Cd3S6Te2Zn5 (P3m1), biaxial ε∥ = -1.6%, (0001) plane
functional: DFT-HSE06
V/N: 23.7 A^3/atom

O6PbSnTi2 (Amm2), -1.5% [100] uniaxial strain, lateral dimensions fixed
functional: DFT-HSE06
average nearest-neighbour interatomic distance: 1.954 angstrom
shortest Pb nearest-neighbour distance: 2.537 angstrom
longest center-to-vertex distance in the Pb coordination polyhedron: 2.682 angstrom